compound, system, functional, remark, d(Ti–O) between the attacked and leaving atoms [Å], d(Ti–S) between the attacked atom and the S from the molecule [Å], S(molecule)–H(transferred) distance [Å], leaving O–transferred H separation [Å]
TiO2 glass, "reaction Ti-O + H2S → Ti-SH + H-O of one molecule with one Ti-O bond, in the pre-reactive complex formed at one typical 2.17 Å bond, where the Ti to be attacked has 6 O neighbours in the host and the leaving O binds 3 Ti at 102° and 112° to that bond", r2SCAN+rVV10, a learned potential made the glass; other bonds change too, 3.02, 3.01, 1.34, 1.81